We ran r²SCAN on the Mg3WN4 (010) surface [Pmn2_1] and found that its surface energy γ is 1.2 J/m^2.
We ran r2SCAN+D4 on the (001) surface of Hg2GeTe4 [I-4] and found that its surface energy γ is 0.3 J/m^2.